Simulation summary

β-TeO2 (Pbca, #61) by diffusion Monte Carlo on cohesion (with LDA's fixed nodes) => DMC cohesive energy 3.48 eV per atom; vs experimental value: TeO2 (P41212): cohesive energy 241.8 kcal/mol
Ga3CrNb6N2 (R32, #155) by r2SCAN meta-GGA => formation enthalpy -0.71 eV per atom
Co3Si5 (I4/m) by r2SCAN meta-GGA (remark: the magnetic order is undecided) => net magnetic moment μ 0.04 Bohr magnetons per atom
Sr2Mg3S5 (Pmn21) by r2SCAN meta-GGA => formation enthalpy -1.96 eV per atom
HfTiMn4 (R3m), (0001) surface by r2SCAN meta-GGA => specific surface energy 2.16 J/m2
MgGaAlSnAs4 (I-4) by HSE06 hybrid DFT => calculated energy band gap 1.58 eV
RuPdYO5 (Pnma, #62) by r2SCAN meta-GGA => largest local moment 1.39 Bohr magnetons, Js 0.00 T, FM stabilisation energy against the most favourable competing order -52 meV per magnetic atom
TaCO4 (C2/m) by r2SCAN+rVV10 => net magnetic moment μ 0.00 Bohr magnetons per atom
Ca2GaPN4 (I-4) by r2SCAN meta-GGA => K0 135 GPa
AlCr2Ti2C3 MAX phase, (0001) facet by DFT (PBEsol) => specific surface energy 2.44 J/m2
AuMg2 (Pnma, #62) by HSE06 hybrid DFT => calculated energy band gap 0.00 eV
MnSi2B12 (Pnma, #62) by r2SCAN meta-GGA => K0 175 GPa
Bi2CoGaO6 (P21/c), no spin by r2SCAN+U+rVV10 => average volume per atom 11.2 Å3/atom
YFeOs (Cmcm) by r2SCAN meta-GGA => largest local moment 2.88 Bohr magnetons, Js 0.56 T, unsigned degree of spin polarisation at EF 16 %, FM stabilisation energy against the most favourable competing order 20 meV per magnetic atom
Co4SbTe3 (P63/mmc), no spin by r2SCAN meta-GGA => shear modulus μ 62.1 GPa, Young's modulus 160 GPa
ZnF2 (Pbcn) by r2SCAN+rVV10 => formation enthalpy -2.62 eV per atom; vs experimental value: ZnF2 (P42/mnm): formation enthalpy -764.4 kJ/mol (298 K, fluorine bomb calorimetry)